Task: estimate the PBEsol result for W3Ta2TiN6 in P3m1 (remark: doubtful).
Answer: phonon-induced electrical resistivity parallel to the basal plane at room temperature 151.7 μΩ-cm, 300 K lattice-scattering resistivity along c 1291 μΩ-cm, electron-phonon coupling constant λ 2.334 and electron MFP at room temperature 1.059 nm

Task: estimate the r²SCAN result for Sn2Mo3V3 in R32.
Answer: phonon-induced electrical resistivity parallel to the basal plane at room temperature 60.82 μΩ-cm, 300 K lattice-scattering resistivity along c 57.65 μΩ-cm, electron-phonon coupling constant λ 0.433 and electron MFP at room temperature 3.500 nm

Q: What does PBEsol give for AlZrN2 in I41/amd (lattice parameters set to NbAlN2 values)?
A: The phonon-induced electrical resistivity parallel to the basal plane at room temperature is 8.740 μΩ-cm, the 300 K lattice-scattering resistivity along c is 24.89 μΩ-cm, the electron-phonon coupling constant λ is 0.334 and the electron MFP at room temperature is 12.46 nm.

Task: estimate the PBEsol result for GaIrO4 in I41md (remark: doubtful).
Answer: phonon-induced electrical resistivity parallel to the basal plane at room temperature 31.13 μΩ-cm, 300 K lattice-scattering resistivity along c 70.66 μΩ-cm, electron-phonon coupling constant λ 0.122 and electron MFP at room temperature 9.974 nm

Task: estimate the r²SCAN result for HfAg5 in P4/mmm.
Answer: phonon-induced electrical resistivity parallel to the basal plane at room temperature 18.17 μΩ-cm, 300 K lattice-scattering resistivity along c 24.82 μΩ-cm, electron-phonon coupling constant λ 0.629 and electron MFP at room temperature 8.152 nm

Q: What does PBEsol give for Rh2Ir in P-3m1?
A: The phonon-induced electrical resistivity parallel to the basal plane at room temperature is 4.614 μΩ-cm, the 300 K lattice-scattering resistivity along c is 5.186 μΩ-cm, the electron-phonon coupling constant λ is 0.365 and the electron MFP at room temperature is 8.548 nm.

Task: estimate the PBEsol result for AlW2Nb3 in P4/mmm (lattice parameters set to V3W2Al values).
Answer: phonon-induced electrical resistivity parallel to the basal plane at room temperature 17.12 μΩ-cm, 300 K lattice-scattering resistivity along c 18.17 μΩ-cm, electron-phonon coupling constant λ 0.407 and electron MFP at room temperature 7.131 nm

Q: What does PBEsol give for GaZnBa in P-6m2 (remark: doubtful: two programs disagree under PBEsol)?
A: The phonon-induced electrical resistivity parallel to the basal plane at room temperature is 43.26 μΩ-cm, the 300 K lattice-scattering resistivity along c is 150.5 μΩ-cm and the electron-phonon coupling constant λ is 0.774.

Q: What does r²SCAN give for NbScC2 in R-3m (lattice parameters set to TiNbC2 values)?
A: The phonon-induced electrical resistivity parallel to the basal plane at room temperature is 15.18 μΩ-cm, the 300 K lattice-scattering resistivity along c is 13.76 μΩ-cm, the electron-phonon coupling constant λ is 0.201 and the electron MFP at room temperature is 20.84 nm.

Q: What does r²SCAN give for ZrYB4 in P6/mmm (2:2 superlattice)?
A: The phonon-induced electrical resistivity parallel to the basal plane at room temperature is 12.66 μΩ-cm, the 300 K lattice-scattering resistivity along c is 27.77 μΩ-cm, the electron-phonon coupling constant λ is 0.329 and the electron MFP at room temperature is 13.67 nm.

Task: estimate the r²SCAN result for NiRu3Y2 in R-3m (lattice parameters set to Sc2Ru3Ni values).
Answer: phonon-induced electrical resistivity parallel to the basal plane at room temperature 20.18 μΩ-cm, 300 K lattice-scattering resistivity along c 93.02 μΩ-cm, electron-phonon coupling constant λ 0.400 and electron MFP at room temperature 8.008 nm

Q: What does PBEsol give for Ga2LiSc in R-3m (lattice parameters set to ScCuGa2 values)?
A: The phonon-induced electrical resistivity parallel to the basal plane at room temperature is 23.77 μΩ-cm, the 300 K lattice-scattering resistivity along c is 22.72 μΩ-cm, the electron-phonon coupling constant λ is 0.372 and the electron MFP at room temperature is 6.951 nm.

Q: What does PBEsol give for PdSrTe in P-6m2 (remark: doubtful)?
A: The phonon-induced electrical resistivity parallel to the basal plane at room temperature is 64.60 μΩ-cm, the 300 K lattice-scattering resistivity along c is 89.13 μΩ-cm, the electron-phonon coupling constant λ is 0.148 and the electron MFP at room temperature is 12.78 nm.

Q: What does r²SCAN give for GaNbTiC in P-6m2?
A: The phonon-induced electrical resistivity parallel to the basal plane at room temperature is 26.75 μΩ-cm, the 300 K lattice-scattering resistivity along c is 46.20 μΩ-cm, the electron-phonon coupling constant λ is 0.250 and the electron MFP at room temperature is 7.712 nm.

Q: What does PBEsol give for Cu4RbS3 in P4/mmm (lattice parameters set to KCu4S3 values)?
A: The phonon-induced electrical resistivity parallel to the basal plane at room temperature is 40.86 μΩ-cm, the 300 K lattice-scattering resistivity along c is 277.0 μΩ-cm, the electron-phonon coupling constant λ is 0.225 and the electron MFP at room temperature is 5.256 nm.

Task: estimate the PBEsol result for NiLiP in P4/nmm.
Answer: phonon-induced electrical resistivity parallel to the basal plane at room temperature 22.76 μΩ-cm, 300 K lattice-scattering resistivity along c 44.80 μΩ-cm, electron-phonon coupling constant λ 0.639 and electron MFP at room temperature 3.284 nm

Q: What does r²SCAN give for Rh5Ta in P-62m?
A: The phonon-induced electrical resistivity parallel to the basal plane at room temperature is 34.83 μΩ-cm, the 300 K lattice-scattering resistivity along c is 27.31 μΩ-cm, the electron-phonon coupling constant λ is 0.614 and the electron MFP at room temperature is 3.243 nm.

Task: estimate the PBEsol result for CaN2 in I4/mmm.
Answer: phonon-induced electrical resistivity parallel to the basal plane at room temperature 19.45 μΩ-cm, 300 K lattice-scattering resistivity along c 10.10 μΩ-cm, electron-phonon coupling constant λ 0.431 and electron MFP at room temperature 7.490 nm

Q: What does r²SCAN give for AlB2-type Ga2Ba?
A: The phonon-induced electrical resistivity parallel to the basal plane at room temperature is 63.25 μΩ-cm, the 300 K lattice-scattering resistivity along c is 213.9 μΩ-cm, the electron-phonon coupling constant λ is 0.520 and the electron MFP at room temperature is 3.769 nm.

Q: What does PBEsol give for MoTa3 in P4/nmm?
A: The phonon-induced electrical resistivity parallel to the basal plane at room temperature is 11.30 μΩ-cm, the 300 K lattice-scattering resistivity along c is 18.05 μΩ-cm, the electron-phonon coupling constant λ is 0.708 and the electron MFP at room temperature is 5.385 nm.

Task: estimate the PBEsol result for Y2NS in P63/mmc (lattice parameters set to Sc2NS values).
Answer: phonon-induced electrical resistivity parallel to the basal plane at room temperature 10.28 μΩ-cm, 300 K lattice-scattering resistivity along c 56.02 μΩ-cm, electron-phonon coupling constant λ 0.289 and electron MFP at room temperature 10.67 nm

Task: estimate the PBEsol result for Ti2Se in P63/mmc (remark: doubtful).
Answer: phonon-induced electrical resistivity parallel to the basal plane at room temperature 62.44 μΩ-cm, 300 K lattice-scattering resistivity along c 206.6 μΩ-cm, electron-phonon coupling constant λ 0.179 and electron MFP at room temperature 4.091 nm

Q: What does r²SCAN give for InTa4C2P in P-6m2?
A: The phonon-induced electrical resistivity parallel to the basal plane at room temperature is 19.18 μΩ-cm, the 300 K lattice-scattering resistivity along c is 45.48 μΩ-cm, the electron-phonon coupling constant λ is 0.476 and the electron MFP at room temperature is 6.084 nm.

Q: What does r²SCAN give for In2Pd in P4/mmm?
A: The phonon-induced electrical resistivity parallel to the basal plane at room temperature is 12.50 μΩ-cm, the 300 K lattice-scattering resistivity along c is 8.790 μΩ-cm, the electron-phonon coupling constant λ is 0.436 and the electron MFP at room temperature is 10.39 nm.